Calculated properties

At the r2SCAN shifted to the HSE06 gap level, Na2NiSeS (space group Cmc21, No. 36) shows a theoretical energy difference ΔE (absorption onset minus band gap) of 0.52 eV, an energy at which direct absorption first reaches 10 per micrometre of 2.91 eV, an α at 589 nm (direct transitions only) of 0.00 per μm and a maximum theoretical PV efficiency for a 0.5-micrometer-thick absorber (direct absorption only) of 7.1 %.

At the r2SCAN+rVV10 shifted to the HSE06 gap level, NbTeS4 (space group P-1) shows a theoretical energy difference ΔE (absorption onset minus band gap) of 0.20 eV, an energy at which direct absorption first reaches 10 per micrometre of 1.40 eV, an α at 589 nm (direct transitions only) of 16 per μm and a maximum theoretical PV efficiency for a 0.5-micrometer-thick absorber (direct absorption only) of 26.5 %.

According to r2SCAN+rVV10 shifted to the HSE06 gap, UH4I5 (space group I4, No. 79) has a theoretical energy difference ΔE (absorption onset minus band gap) of 0.06 eV, an energy at which direct absorption first reaches 10 per micrometre of 2.17 eV, an α at 589 nm (direct transitions only) of 5.2 per μm and a maximum theoretical PV efficiency for a 0.5-micrometer-thick absorber (direct absorption only) of 28.1 %.

According to r2SCAN shifted to the HSE06 gap, Ra3CaSn2O6 (space group P-3m1, No. 164) has a theoretical energy difference ΔE (absorption onset minus band gap) of 0.30 eV, an energy at which direct absorption first reaches 10 per micrometre of 2.90 eV, an α at 589 nm (direct transitions only) of 0.00 per μm and a maximum theoretical PV efficiency for a 0.5-micrometer-thick absorber (direct absorption only) of 6.0 %.

At the r2SCAN+U shifted to the HSE06 gap level, CuCoIrO6 (space group P31c, No. 159) shows a theoretical energy difference ΔE (absorption onset minus band gap) of 0.05 eV, an energy at which direct absorption first reaches 10 per micrometre of 1.31 eV, an α at 589 nm (direct transitions only) of 50 per μm and a maximum theoretical PV efficiency for a 0.5-micrometer-thick absorber (direct absorption only) of 31.7 %.

At the r2SCAN+rVV10 shifted to the HSE06 gap level, Sr2CuO2ICl (space group I4mm, No. 107) shows a theoretical energy difference ΔE (absorption onset minus band gap) of 0.01 eV, an energy at which direct absorption first reaches 10 per micrometre of 2.80 eV, an α at 589 nm (direct transitions only) of 0.00 per μm and a maximum theoretical PV efficiency for a 0.5-micrometer-thick absorber (direct absorption only) of 9.0 %.

At the r2SCAN+rVV10 shifted to the HSE06 gap level, CsAg2SnCl8 (space group P-1, No. 2) shows a theoretical energy difference ΔE (absorption onset minus band gap) of 0.00 eV, an energy at which direct absorption first reaches 10 per micrometre of 0.76 eV and a maximum theoretical PV efficiency for a 0.5-micrometer-thick absorber (direct absorption only) of 23.7 %.

According to r2SCAN+U shifted to the HSE06 gap, Ti4O3F9 (space group C2) has a theoretical energy difference ΔE (absorption onset minus band gap) of 0.42 eV, an energy at which direct absorption first reaches 10 per micrometre of 1.36 eV, an α at 589 nm (direct transitions only) of 18 per μm and a maximum theoretical PV efficiency for a 0.5-micrometer-thick absorber (direct absorption only) of 20.4 %.